Computed values

CrMn3Te8 (R-3m, rhombohedral) by BEEF-vdW → D(E) averaged from about 0.4 eV below to about 0.4 eV above EF 0.491 states/eV per atom, degree of spin polarisation around EF 15.61 %, largest local magnetic moment (spin contribution) 3.116 μ_B
Ti8CoIr (P21/m, monoclinic) by OFR2 → D(E) averaged from about 0.4 eV below to about 0.4 eV above EF 1.262 states/eV per atom
Ge3Sc2Se3Te3 (R3m, rhombohedral), at 4 gigapascals by MS-PBEl → D(E) averaged from about 0.4 eV below to about 0.4 eV above EF 0.218 states/eV per atom
Sn2Sb3O10 (C2/m, monoclinic) by r²SCAN → D(E) averaged from about 0.4 eV below to about 0.4 eV above EF 0.186 states/eV per atom
Y2Au2ZnHg2 (P1, triclinic) by BEEF-vdW (remark: doubtful: a label or description may not fit the structure that was computed) → D(E) averaged from about 0.4 eV below to about 0.4 eV above EF 0.524 states/eV per atom
Hf2NbVN4 (P-1), P-1 order with 80% unlike pairs by PBEsol+SOC → D(E) averaged from about 0.4 eV below to about 0.4 eV above EF 0.273 states/eV per atom
Ba5As3 (P63/mcm, hexagonal), (0001) biaxial strain, ε = +4.5% by OFR2 → D(E) averaged from about 0.4 eV below to about 0.4 eV above EF 0.493 states/eV per atom
GaSb (gallium antimonide) (Pa-3, cubic), (111) biaxial strain, ε = -0.8% by GGA-PBEsol → D(E) averaged from about 0.4 eV below to about 0.4 eV above EF 0.206 states/eV per atom, E_strained − E_unstrained 1.221 meV atom⁻¹, mean biaxial stress (tension positive) -0.851 GPa
Hf3ZrS5Te3 (P3m1, trigonal) by HSEsol → D(E) averaged from about 0.4 eV below to about 0.4 eV above EF 0.175 states/eV per atom
VCoGe (Pnma, orthorhombic), (001) biaxial strain, ε = -0.8% by r²SCAN (remark: doubtful: the average over energy may be far from the value at the Fermi level itself, and can even change the other way) → D(E) averaged from about 0.4 eV below to about 0.4 eV above EF 0.769 states/eV per atom
InFeIr2 (Fm-3m, cubic) by vdW-DF-C09 → D(E) averaged from about 0.4 eV below to about 0.4 eV above EF 0.995 states/eV per atom, degree of spin polarisation around EF -69.40 %, largest local magnetic moment (spin contribution) 3.208 μ_B
UCu4Al8 (I4/mmm, tetragonal) by GGA-PBEsol → D(E) averaged from about 0.4 eV below to about 0.4 eV above EF 0.694 states/eV per atom, degree of spin polarisation around EF 50.23 %, largest local magnetic moment (spin contribution) 2.193 μ_B